Simulation summary

Formula & Space group & Theory & Remark & Result \\
\hline
AlTi$_6$Sb$_2$ & P$\bar{6}$2m & r2SCAN & - & optical reflectivity R at 450 nm 50 %; optical reflectivity R at 550 nm 45 %; optical reflectivity R at 633 nm 49 %; optical reflectivity R at 650 nm 50 % \\
GaCo$_5$Ti$_2$B$_2$ & P4/mbm & r2SCAN & metallic, and in good metals electrons carry most of the heat & ratio of bulk modulus to shear modulus 1.78; compressional wave velocity 7.21 km/s; shear wave velocity 4.08 km/s; average acoustic velocity 4.54 km/s; characteristic Debye temperature Θ 618 K; minimal lattice thermal conductivity (k$_{min}$) 1.8 W/mK \\
NiMn$_2$Ge$_2$ & Pmc2$_1$ & r2SCAN & - & ρλ along the worst axis 34.6 ×10⁻¹⁶ Ω m² \\
YGaO3 & P63/mmc & r2SCAN & - & G-modulus 77.5 GPa; tensile modulus 203 GPa; Poisson's coefficient ν 0.31; crystallographic density D$_x$ 5.55 g/cm³; modulus of hydrostatic compression 179 GPa; A^U 0.58 \\
L21 GaNbNi$_2$ & - & r2SCAN & - & formation energy from the elements -0.4 eV atom⁻¹ \\
Bi$_4$AgTe$_7$ & P$\bar{3}$m1 & r2SCAN+rVV10 & - & E$_F$-referenced center of mass of the occupied Te 5s partial DOS -10.74 eV; occupation n_5p per Te atom 4.4; E$_F$-referenced center of mass of the occupied Te 5p partial DOS -2.29 eV \\
VRb$_2$Te$_3$ & P$\bar{1}$ & r2SCAN+rVV10 & - & electron density-of-states effective mass 5.1 m_0; electron effective density of states (Nc) at 300 K 2.9e+20 cm^-3; separation between the lowest conduction band and the next one of the same spin 0.23 eV; effective hole mass 6.9 m_0; density of states effective mass of holes 5.8 m_0; effective density of states at the valence band edge at 300 K 3.5e+20 cm^-3 \\
ThLa$_2$K$_3$S$_6$ & C2/m & r2SCAN+rVV10 & - & ħω_p 1.80 eV; √⟨v_F²⟩ 2.94 ×10⁵ m/s; figure of merit ρ$_{0λ}$ 45.9 ×10⁻¹⁶ Ω m²; minimum plasma frequency 1.49 eV; highest plasma frequency ω$_p$ in any direction 2.04 eV; ρ × λ (best axis) 37.1 ×10⁻¹⁶ Ω m² \\
Gd$_2$O$_2$ICl & P4mm & HSE06 & - & calculated minimum direct band gap 4.79 eV; calculated electronic band gap E$_g$ with SOC included 4.39 eV \\
RhKF$_4$ & C2/c & r2SCAN & - & VB1–VB2 splitting 0.00 eV \\
NiPdB$_2$O$_6$ & R$\bar{3}$ & r2SCAN+U shifted to the HSE06 gap & - & photon energy hν at the 1 per micron onset of direct absorption 3.18 eV; calculated absorption edge offset above E$_g$ 0.12 eV; photon energy hν at the 10 per micron onset of direct absorption 3.27 eV; α$_{direct}$ at λ = 589 nm 0.00 per μm; photovoltaic efficiency limit of a 0.5 μm film from direct optical transitions 2.8 % \\
Ni$_4$MgSi$_2$ & I4/mcm & r2SCAN & - & nearest-neighbour Ni–Si distance 2.30 Å; nearest-neighbour Mg–Ni distance 2.71 Å \\
AgNi$_2$Sc$_3$ & P4/mmm & r2SCAN & - & CIELAB lightness L* 65; colour parameter a* 3; b* -1; CIELAB chroma C* 4 \\
Pt$_3$Sc$_2$Si$_2$ & Pbam & r2SCAN & - & calculated band gap 0.0 eV \\
K2YbMgBi2 & P-4m2 & r2SCAN+rVV10 & - & hull distance 0.0 meV per atom; cohesive energy (E$_{coh}$) 2.55 eV atom⁻¹; crystallographic density D$_x$ 5.35 g/cm³; ΔE$_f$ with SOC -0.695 eV atom⁻¹ \\
Rb4ZnBi2 & R-3m & HSE06 & - & calculated band gap 1.0 eV \\
In$_4$AgRh$_5$ & P4/mmm & r2SCAN & - & ρλ along the worst axis 26.7 ×10⁻¹⁶ Ω m² \\
VCs$_2$I$_5$Cl & Cm & r2SCAN+U+rVV10 & - & V-3d N(E$_F$) per eV per V atom 0.86; I-5p N(E$_F$) per eV per I atom 0.35; Cl-3p N(E$_F$) per eV per Cl atom 0.14 \\
GaHfPd$_2$ & P6$_3$/mmc & r2SCAN & - & Hf quadrupolar coupling constant C$_Q$ (absolute value) 1225 MHz; highest-frequency Hf NQR line 263 MHz; principal component of the electric field gradient at the gallium site 11.6 ×10²¹ V/m²; Ga quadrupolar asymmetry parameter η$_Q$ 0.00; Ga quadrupolar coupling constant C$_Q$ (absolute value) 48.0 MHz; highest-frequency Ga NQR line 24.0 MHz \\
In$_4$La & Imma & r2SCAN & - & Im ε$_{inter}$ at ħω = 3 eV 12; Im ε$_{inter}$ at ħω = 5 eV 5.7 \\
CdHgRb$_2$F$_6$ & Fm$\bar{3}$m & r2SCAN & - & average volume of rubidium atoms by Bader partitioning 26.5 Å3; average volume of mercury atoms by Bader partitioning 17.4 Å3; average volume of cadmium atoms by Bader partitioning 13.7 Å3; average volume of fluorine atoms by Bader partitioning 15.9 Å3 \\
EuSr$_3$N$_2$I$_2$ & P3m1 & r2SCAN+rVV10 shifted to the HSE06 gap & - & n(0) 2.35; ion-clamped dielectric constant 5.50; real refractive index (589 nm) 2.32; Δn (long-wavelength limit) 0.087; birefringence (λ = 589 nm) 0.242; photon energy hν at the 1 per micron onset of direct absorption 1.62 eV \\
Cs3CeU2S6 & C2/m & r2SCAN+rVV10 & - & magnetic moment 0.0 Bohr magnetons per atom \\
CeCsTeCl$_2$ & Cmcm & r2SCAN+rVV10 & - & conduction-band effective mass 0.60 m_0 \\